Simulation summary

- C₁₆H₁₈NPS₂ (P-1): r2SCAN+SOC spin splitting of the valence band 0.00 meV, coefficient α of the SOC-induced valence-band spin splitting 0.00 eV Å, spin splitting of the conduction band 0.00 meV, coefficient α of the linear-in-k spin splitting in the conduction band 0.00 eV Å
- Tl2PtI4Br2 (C2/m): r2SCAN+SOC spin splitting of the valence band 0.00 meV, coefficient α of the SOC-induced valence-band spin splitting 0.00 eV Å, spin splitting of the conduction band 0.00 meV, coefficient α of the linear-in-k spin splitting in the conduction band 0.00 eV Å
- C17H10ClF4N3 (P-1): r2SCAN+SOC spin splitting of the valence band 0.00 meV, coefficient α of the SOC-induced valence-band spin splitting 0.00 eV Å, spin splitting of the conduction band 0.00 meV, coefficient α of the linear-in-k spin splitting in the conduction band 0.00 eV Å
- NbAlCl₈ (Cmcm): r2SCAN+SOC spin splitting of the valence band 0.00 meV, coefficient α of the SOC-induced valence-band spin splitting 0.00 eV Å, spin splitting of the conduction band 0.00 meV, coefficient α of the linear-in-k spin splitting in the conduction band 0.00 eV Å
- Zn₃NaRbO₄ (Cm): r2SCAN+SOC spin splitting of the valence band 0.00 meV, spin splitting of the conduction band 0.00 meV
- PtZnO₃ (R-3): r2SCAN+SOC spin splitting of the valence band 0.00 meV, coefficient α of the SOC-induced valence-band spin splitting 0.00 eV Å, spin splitting of the conduction band 0.00 meV, coefficient α of the linear-in-k spin splitting in the conduction band 0.00 eV Å
- MgCaBaSbP (Cmc2₁): r2SCAN+SOC spin splitting of the valence band 27 meV, coefficient α of the SOC-induced valence-band spin splitting 0.68 eV Å, spin splitting of the conduction band 0.00 meV
- SnHgI₂ (R3m): r2SCAN+SOC spin splitting of the valence band 0.00 meV, spin splitting of the conduction band 0.00 meV